Computed values

[rev-vdW-DF2//r2SCAN+rVV10] amorphous SiO2 with 4.1 OH/nm², reaction O-[C4H12NSi]* + Hf(MeCp)2Me2 → O-Hf(MeCp)2Me* + [C4H12NSi]Me (Hf(MeCp)2Me2 = dimethylbis(methylcyclopentadienyl)hafnium) at a full inhibitor layer of bis(dimethylamino)dimethylsilane (bound by SiMe2(NMe2)2 + H* → SiC4H12N* + C2H7N; 2.1 per nm²), surface cell area 1.45 nm² (remark: not checked against measurements; a higher saddle may lie on the way; from a constrained structure, not a true saddle; one patch of a glass that a learned potential made; the slab has a lower form): apparent barrier (transition state vs. separated reactants) = 1.88 eV, activation barrier from the adsorbed state = 2.70 eV